Computed values

Compound, Space group, Functional, Static k value, experiment
ZnNiFe4O8, R3m, r²SCAN+U and HSE06, 14.0, "Ni0.5Zn0.5Fe2O4 (alloy, Fd-3m): static permittivity 10.6 (ceramic, microwave frequency)"